formula & system & method & remark & result \\
\hline
GaN & B$_{\mathrm{Ga}}$-Ca$_{\mathrm{Ga}}$ pair, charge 0, Cs symmetry, local vibrational mode: the 8th highest of 9, in a phonon gap & r2SCAN & - & fraction of the mode's kinetic energy localized on the defect's B atom 0.20; fraction of the mode's kinetic energy on one N atom 1.44 Å from the defect B atom 0.19; fraction of the mode's kinetic energy on an N atom 1.54 Å from the defect's B (larger fraction of 2 such atoms) 0.19; mode kinetic energy fraction on N at 1.54 Å from the defect B atom (lower value of 2 such neighbors) 0.19; kinetic energy fraction of the mode localized on a Ca atom near the defect 0.05 \\
bare Cu(110) substrate & ordered monolayer of the amine C18H39N (R-NH2 → RNH2*, R = octadecyl), molecular coverage 5.58 nm⁻², 1 per periodic cell & r2SCAN+rVV10 on rev-vdW-DF2 geometries & not checked against measurements; a thicker slab binds a little more weakly & reaction energy per molecule relative to the uncoated surface and gas-phase molecules (negative = favorable) -2.28 eV \\